{"compound": "K2Mo6Se3S3", "space_group": "P-6", "method": "r²SCAN+rVV10", "volume [Å3/atom]": 22}